Calculated properties

When B on C's site next to Si on C's site in 4H-SiC [P63mc] (4H polytype, charge 0, spin 1/2, on the quasi-cubic site of C and the quasi-cubic site of C, about C1 symmetry, nucleus: Si with 2 C at 1.85 Å, 1 B at 1.92 Å and 1 Si at 2.19 Å, 1.92 Å from the atom with the most spin) is calculated with HSE06 (remark: the isotropic part lacks core polarization), the weakest principal silicon-29 hyperfine coupling is 18.8 MHz, the ²⁹Si principal hyperfine coupling constant (intermediate in magnitude) is 20.4 MHz and the ²⁹Si principal hyperfine coupling constant of largest magnitude is -49.6 MHz.